Simulation summary

| Compound | System | Method | Remark | Barrier for the wall to step through the defect (easier direction) [eV] | Barrier for the wall to step through the defect (harder direction) [eV] | Highest overall climb for the wall to pass the defect (easier direction) [eV] | Highest overall climb for the wall to pass the defect (harder direction) [eV] |
|---|---|---|---|---|---|---|---|
| Sr_Al at the 180° (10-10) domain wall in wurtzite AlN | zigzag IDB* wall, defect charge q = -1, A_wall = 93 Å² per defect, flat-wall switching path | r²SCAN on r²SCAN+rVV10 geometries | not checked against measurements; uncorrected for its images' field, which can attract the wall | 3.547 | 3.810 | 3.768 | 3.864 |